Computed values

DFT-PBEsol predicts that the band of the rock of SiH3 bonded to Ge (2 modes per cell) at the reacting site after the step SiH4(g) → SiH3* + H* (at two bonded surface atoms (bare Ge and bare Ge)) on (110)-oriented silicon with hydrogen surface termination outside the reaction site (in-plane cell area of 1.3 nm²) (remark: the product may have lower forms) has a harmonic wavenumber (intensity-weighted mean) of 482 cm-1.
r2SCAN+rVV10 predicts that the band of the O-H stretch of OH bonded to two Hf (one mode per cell) at the reacting site before the step O-HfCl3* + H2O → O-HfCl2(OH)* + HCl (earlier: HfCl4 binds at O-H and loses Cl as HCl) on hydroxylated monoclinic HfO2(-111), with 2.3 terminal OH and 2.3 bridging OH per nm² (1.3 nm² cell) (remark: such values missed their lab check in r2SCAN+rVV10) has a harmonic wavenumber of 3787 cm-1, an anharmonic wavenumber (Morse estimate) of 3598 cm-1 and a harmonic wavenumber with D in place of H of 2756 cm-1.
RPBE at r2SCAN's lattice predicts that a native N interstitial in gallium nitride (charge -1, Cs symmetry, local vibrational mode: the 3rd highest of 5) has a harmonic wavenumber of 842 cm-1.
DFT (r2SCAN) gives a complex of a N-for-O substitution and a Si-for-Ga substitution in monoclinic IGZO in No. 10 (Ga and Zn ordered in rows, charge +1, C1 symmetry, local vibrational mode: the highest of 4, mainly a stretch of O-Si) (remark: its lab check passed, but had no case like this) a harmonic wavenumber of 885 cm-1, a harmonic wavenumber (³⁰Si in place of ²⁸Si at the defect's Si) of 873 cm-1 and a harmonic wavenumber (¹⁸O in place of ¹⁶O at an O 1.64 Å from the defect's Si) of 863 cm-1.
r2SCAN+rVV10 gives the band of the O-H stretch of hydrogen-bonded OH bonded to Si (the higher in wavenumber of 2 such; one mode per cell) at the reacting site before the step O-H* + SiMe2(NMe2)2 → O-SiMe(NMe2)2* + CH4 on amorphous SiO2 with a surface OH density of 4.1 nm⁻² (in-plane cell area of 1.5 nm²) (remark: such values missed their lab check in r2SCAN+rVV10; one small patch, and a learned potential made the glass) a harmonic wavenumber of 3604 cm-1 and a harmonic wavenumber with D in place of H of 2624 cm-1.
DFT-PBEsol gives the band of the antisymmetric C-H stretch of CH3 bonded to Si (6 modes per cell) at the reacting site after the step O-H* + SiMe3(NMe2) → O-SiMe3* + HNMe2 on amorphous Al2O3 with 7.2 OH per nm² (1.1 nm² cell) (remark: such values missed their lab check in r2SCAN+rVV10; one small patch, and a learned potential made the glass; the product may have lower forms) a harmonic wavenumber (intensity-weighted mean) of 3032 cm-1.
r2SCAN+rVV10 predicts that the band of the scissor of SiH2 bonded to two Ge (one mode per cell) at the reacting site before the step Cl* + H* → HCl(g) (with both atoms from the first of two neighbouring top atoms that aren't dimerised (SiH-Cl and SiH-H); each site atom also has an outer H) on otherwise H-covered Ge(001)-2×1, with its top layer of Si (2.6 nm² cell) has a harmonic wavenumber of 904 cm-1 and a harmonic wavenumber with D in place of H of 653 cm-1.
r2SCAN+rVV10 predicts that a gain peak (mostly the C-H stretch of CH bonded to C and Si) in the infrared difference spectrum (after less before, reacting groups only, field normal to the surface, 20 cm-1 line width) of the step C2H2(g) → C2H2* (at the two atoms of one dimer (bare Si and bare Si)) on otherwise H-covered 3C-SiC(001)-2×1 (in-plane cell area of 1.5 nm²) (remark: the product may have lower forms) has a harmonic wavenumber of 3092 cm-1.
DFT-PBEsol predicts that the band of the antisymmetric N-H stretch of weakly hydrogen-bonded NH2 bonded to Al (4 modes per cell) at the reacting site before the step N-H* + Hf(NMe2)4 → N-Hf(NMe2)3* + HNMe2 on AlN(10-10) slab with a single H adsorbed on every top-layer N and a single NH2 on every top-layer Al (in-plane cell area of 0.9 nm²) has a harmonic wavenumber (intensity-weighted mean) of 3467 cm-1.
ωB97X-D3(BJ) gives gaseous IrI(CO)⁺ (doublet, cation of: carbonyliodoiridium) a harmonic wavenumber (mode 1 of 6 in ascending order) of 91 cm-1, a harmonic wavenumber (mode 2 of 6 in ascending order) of 264 cm-1, a harmonic wavenumber (mode 3 of 6 in ascending order) of 437 cm-1, a harmonic wavenumber (mode 4 of 6 in ascending order) of 471 cm-1, a harmonic wavenumber (mode 5 of 6 in ascending order) of 550 cm-1 and a harmonic wavenumber (mode 6 of 6 in ascending order) of 2248 cm-1.
RPBE at r2SCAN's lattice gives a complex of the F interstitial and the O interstitial in zinc-blende SiGe in No. 216 (an ordered alloy, charge -1, Cs symmetry, local vibrational mode: the 3rd highest of 7 found about its light atoms, mainly a stretch of Si-F) (remark: the defect has a further local mode, which wasn't calculated) a harmonic wavenumber (64-site cell, one k-point) of 422 cm-1.
HSE06 at r2SCAN's lattice gives a complex of the H interstitial and the H interstitial in gallium arsenide (charge 0, Cs but nearly D2d symmetry, local vibrational mode: the 3rd highest of 4, mainly a rattling of the whole H2 molecule) a harmonic wavenumber (64-site cell, one k-point) of 739 cm-1.